Simulation summary

Mo3Fe3Sn2 (space group Amm2); PBEsol; E_f 0.14 eV atom⁻¹
VS2, 2D form, +3% uniaxial strain in its plane, at right angles to a shortest lattice vector; RPBE; E_vac − E_F 5.81 eV
YGa2N3 (space group P-3m1); HSE06; computed smallest valence-to-conduction band gap at the same k-point 2.517 eV
Sr2PbHf3O9 (space group P4/mmm), at 4 GPa; PET-OMat-S (machine-learned potential); volume 13.9 Å^3/atom